DFT results

pristine bcc Mo, uniaxial tensile strain perpendicular to (110) at 0 K, no Poisson contraction or shear, minimal cell precluding slip, positive in tension by RPBE → normal stress (at 0% strain) -0.2 GPa, normal stress (at 3% strain) 10.5 GPa, normal stress (at 6% strain) 19.0 GPa, normal stress (at 9% strain) 25.8 GPa, normal stress (at 12% strain) 30.9 GPa, normal stress (at 15% strain) 34.6 GPa